Computed values

MACE-MPA-0+D3(BJ) (machine-learned potential) predicts that YSbO2S (space group P3m1) has a G_Hill of 54.98 GPa, a polycrystalline Young's modulus (Hill) of 140.9 GPa, an elastic tensor component C11 of 154.9 GPa, an elastic tensor component C12 of 68.48 GPa, an elastic tensor component C13 of 79.97 GPa and an elastic tensor component C33 of 217.9 GPa.
MACE-MPA-0 (machine-learned potential) predicts that MoNi3 (space group Pm-3n) has a G_Hill of 31.14 GPa, a polycrystalline Young's modulus (Hill) of 89.70 GPa, an energy per atom referenced to the I4/mmm structure of 60.01 meV per atom and a ν (Hill average) of 0.440.